{"formula": "wurtzite GaN", "sg": "P63mc", "case": "Cd on Ga's site next to interstitial H, charge 0, atom: N with 3 Ga at 1.90 to 1.91 Å and 1 Cd at 2.16 Å, 2.2 Å from the defect", "xc": "PBEsol ΔSCF on r2SCAN geometries", "remark": "such values missed their lab check", "N 1s core-level shift relative to the perfect crystal [eV]": -0.49}
{"formula": "clean Mo(110)", "case": "N atom (in C3H11AlN; bonded to 3 C and Al) of reacted AlH3(NMe3) (split into C3H11AlN (on Mo) and H (on Mo)), adsorbed at an areal density of 0.89/nm²", "xc": "PBEsol ΔSCF on r2SCAN+rVV10 geometries", "remark": "not checked against measurements; other products may be lower; the hole is probably overscreened in this small cell", "core-level N 1s binding-energy shift (relative to N bonded to 3 C and Al in gaseous AlH3(NMe3), after adding the adsorbate-free surface's work function) [eV]": 0.17}
{"formula": "HfO2(-111) (monoclinic, hydroxylated, 2.3 terminal OH nm⁻² + 2.3 bridging OH nm⁻²)", "case": "N atom (in C6H17HfN3; bonded to 2 C and Hf) of the adsorbed product of the step O-Hf(NMe2)3* + O → O-Hf(NMe2)2(NMeCH2)* + OH (earlier: Hf(NMe2)4 binds at O-H and loses NMe2 as HNMe2), adsorbed at an areal density of 0.76/nm²", "xc": "HSE06 ΔSCF on r2SCAN+rVV10 geometries", "remark": "not checked against measurements; the product may have lower forms", "N 1s ΔBE (ref.: N bound to 2 C and 1 Hf in gaseous Hf[N(CH3)2]4) [eV]": -0.26}
{"formula": "OH/H-terminated Si(100)-(2×1) (one of each per dimer, all OH on the same side of the dimer row)", "case": "N atom (in C11H24N3Zr; bonded to H, 2 C and Zr) of reacted ZrCp(NMe2)3 (turned into C11H24N3Zr (with H from the slab, on O)), adsorbed at an areal density of 0.85/nm²", "xc": "PBEsol ΔSCF on r2SCAN+rVV10 geometries", "remark": "not checked against measurements; the surface is metastable, as it has a lower form; other products may be lower", "N 1s chemical shift relative to N bonded to 2 C and Zr in gaseous cyclopentadienyltris(dimethylamido)zirconium, averaged over 3 such atoms [eV]": 1.72}
{"formula": "clean Cu(111)", "case": "N atom (bonded to 2 C and Zr, and to Cu of the surface; one of 2 alike) of intact adsorbed Zr(NEtMe)4, adsorbed at an areal density of 0.67/nm²", "xc": "r2SCAN ΔSCF on r2SCAN+rVV10 geometries", "remark": "not checked against measurements", "core-level N 1s binding-energy shift (relative to N bonded to 2 C and Zr in gaseous Zr(NEtMe)4, after adding the adsorbate-free surface's work function) [eV]": 0.25, "initial-state part of the N 1s shift (relative to N bonded to 2 C and Zr in gaseous Zr(NEtMe)4, after adding the adsorbate-free surface's work function) [eV]": 2.32, "final-state (screening) part of the N 1s shift (relative to N bonded to 2 C and Zr in gaseous Zr(NEtMe)4, after adding the adsorbate-free surface's work function) [eV]": -2.07}
{"formula": "amorphous SiO2 with 4.1 F per nm²", "case": "N atom (bonded to 2 C and Hf; one of 3 alike) of intact adsorbed Hf(NEt2)4, coverage 0.69 per nm²", "xc": "PBEsol ΔSCF on r2SCAN+rVV10 geometries", "remark": "not checked against measurements; one small patch, and a learned potential made the glass; the surface is metastable, as it has a lower form", "nitrogen 1s core-electron binding-energy shift relative to N bonded to 2 C and Hf in gaseous Hf(NEt2)4 [eV]": 0.62}
{"formula": "slab of Al0.25Ga0.75N with Si3N4-covered polar faces", "case": "N atom (bonded to 1 N at 1.53 Å and 2 Si at 1.81 to 1.86 Å; 0.0 Å from the defect's centre; 3.4 Å into the amorphous Si3N4 from the interface at the N face (000-1) of Al0.25Ga0.75N) at an N dangling bond (backed by two Si) (charge +1; 3.4 Å into the amorphous Si3N4 from the interface at the N face (000-1) of Al0.25Ga0.75N) in a stack", "xc": "r2SCAN ΔSCF on HSE06 geometries", "remark": "atoms' shifts narrowly missed their lab check; one small model of the interface; the defect has rebonded away from its first site", "N 1s binding energy shift with respect to the same atom without the defect [eV]": 1.51}
{"formula": "AlN", "case": "substitutional beryllium impurity at the aluminum site, charge -1, atom: N with 1 Be at 1.83 Å and 3 Al at 1.86 Å, 1.8 Å from the defect", "xc": "PBEsol ΔSCF on r2SCAN geometries", "remark": "such values missed their lab check", "N 1s core-level shift relative to the perfect crystal [eV]": -0.95}
{"formula": "TiSi2(001) (Strukturbericht C54, clean surface)", "case": "N atom (bonded to 2 C and Ta, and to Ti of the surface; one of 2 alike) of intact adsorbed Ta(NtBu)(NEt2)3, adsorbed at an areal density of 0.64/nm²", "xc": "RPBE ΔSCF on r2SCAN+rVV10 geometries", "remark": "not checked against measurements; the thin slab distorts; the surface is metastable, as it has a lower form; partly dissociated, with a bond stretched by over 18%; at best metastable, as a reacted form is lower; a bond of the surface opens", "core-level N 1s binding-energy shift (relative to N bonded to 2 C and Ta in gaseous Ta(NtBu)(NEt2)3, after adding the adsorbate-free surface's work function) [eV]": -0.94}
{"formula": "monoclinic ZrO2", "case": "pair made of a substitutional nitrogen impurity at the oxygen site and a substitutional titanium impurity at the zirconium site, charge +3, on the O site with 3 Zr at 2.05 to 2.16 Å, atom: N with 2 O at 1.44 to 1.46 Å, 1 Ti at 1.99 Å and 2 Zr at 2.49 to 2.84 Å, part of the defect", "xc": "HSE06 ΔSCF on r2SCAN geometries", "remark": "such values missed their lab check", "N 1s XPS chemical shift vs. N on the O site (q = -1) [eV]": 6.53}
{"formula": "pristine wurtzite ZnO(10-10)", "case": "N atom (in C6H18N3Sn; bonded to 2 C and Sn, and to Zn of the surface; one of 2 alike) of the adsorbed product of the step Sn(NMe2)4 → Sn(NMe2)3* + NMe2*, adsorbed at an areal density of 0.75/nm²", "xc": "HSE06 ΔSCF on r2SCAN+rVV10 geometries", "remark": "not checked against measurements; the product may have lower forms", "nitrogen 1s binding energy minus that of nitrogen bonded to 2 carbon atoms and one tin atom in gaseous Sn(NMe2)4 [eV]": 0.73}
{"formula": "SiO2-on-Si3N4 structure", "case": "N atom (bonded to 3 Si at 1.68 to 1.75 Å; 2.7 Å from the defect's centre; 1.4 Å into the amorphous Si3N4 from the interface) at an N dangling bond (backed by two Si) with Se in place of the N (charge -2; 3.7 Å into the amorphous Si3N4 from the interface) in a stack", "xc": "r2SCAN ΔSCF on HSE06 geometries", "remark": "atoms' shifts narrowly missed their lab check; one small model of the interface; atoms move off their sites", "N 1s BE shift (reference: mean peak position inside the amorphous Si3N4, defect absent) [eV]": -2.63}